Calculated properties

compound, space group, method, short-range HFX fraction αSR (tuned) [%], quadratic spread of the Wannier function used to tune the functional [Å²]
ordered Cd0.25Zn0.75O, Pmn2_1, an optimally tuned hybrid (PBE-based), 25.2, 1.54
SbB4As3O16, I-4, an optimally tuned hybrid (PBE-based), 30.2, 1.47
NbO(AsO4), P4/n, an optimally tuned hybrid (PBE-based), 22.5, 1.11
Lu2HfO4Se, R-3m, an optimally tuned hybrid (PBE-based), 37.1, 2.40
PbBe4TiO7, P6_3mc, an optimally tuned hybrid (PBE-based), 26.1, 1.33
In8SeS5Cl6, Cm, an optimally tuned hybrid (PBE-based), 23.2, 2.44
La3CuSnSe7, P6_3, an optimally tuned hybrid (PBE-based), 29.5, 2.95
ordered Ga0.5Al0.5N, Pna2_1, an optimally tuned hybrid (PBE-based), 26.5, 1.37